KBiHf2O6 (space group P4mm) | DFT-PBEsol | average electron effective mass 1.45 m₀
Rb2NaP (space group P63/mmc) | DFT-HSE06 | lowest Γ-point phonon frequency excluding acoustic modes (imaginary reported as negative) 50.73 1/cm
Nb3S2 (space group I4/mmm) | rev-vdW-DF2 | D(E) averaged from about 0.4 eV below to about 0.4 eV above E_F 0.558 states/eV per atom
CuAgCoBr4 (space group I-4), -1.5% uniaxial strain along [110] | LDA+U | largest single-site spin moment (m_max) 2.625 Bohr magnetons
corundum-type V2O3 (space group R-3c) | HSE03 | net magnetic moment μ 0.80 Bohr magnetons per atom
Ti2WAl (space group P4/mmm) | DFT (LDA) | Debye temperature derived from elastic moduli 409.9 K
Mg3PtPd2 (space group P4/mmm) | DFT-r2SCAN | formation energy -0.79 eV per atom
CsHTe (space group P21/m) | SG4 | reciprocal of the direction-averaged inverse hole effective mass 0.716 m₀
Bi2Sb2S3Te3 (space group R-3m), +4.5% [1-100]/[0001] shear strain | rVV10 | E(ε) − E(0) 4.843 meV/atom | shear stress τ 1.165 GPa
Rb2BaCd2O4 (space group C2/m) | DFT-r2SCAN (remark: doubtful) | reciprocal of the direction-averaged inverse hole effective mass 2.133 m₀
ScSb (scandium monoantimonide) (space group P63/mmc), under 2 GPa | DFT-PBEsol | D(E) averaged from about 0.2 eV below to about 0.2 eV above E_F 0.244 states/eV per atom | average band velocity magnitude at E_F 5.172 10⁵ m/s | Drude ħω_p (rms average over x, y and z) 2.839 eV | unscreened plasma energy in the basal plane 3.056 eV | Drude plasma energy ħω_p along the c axis 2.345 eV | direction-averaged ρλ 36.98 10⁻¹⁶ Ω m²
TiRhAg2 (space group I4/mmm) | DFT-PBEsol | formation energy -0.22 eV per atom